First-principles data

We ran r2SCAN+rVV10 on Mo(In) in zinc-blende InP (F-43m) (remark: this charge state isn't settled) and found that its nearest-neighbour Mo–P distance, charge state 0 is 2.37 angstrom and its distance of the Mo atom from the lattice site, charge 0 is 0.03 angstrom.

We ran HSE06 on Mo(Al) in Al3 Ga1 P4 (P-43m) (alloy with ordered site occupancies) and found that its nearest-neighbour Mo–P distance, charge state +1 is 2.37 angstrom, its distance of the Mo atom from the lattice site, charge +1 is 0.01 angstrom, its nearest-neighbour Mo–P distance, charge state 0 is 2.37 angstrom, its distance of the Mo atom from the lattice site, charge 0 is 0.00 angstrom, its nearest-neighbour Mo–P distance, charge state -1 is 2.36 angstrom and its distance of the Mo atom from the lattice site, charge -1 is 0.01 angstrom.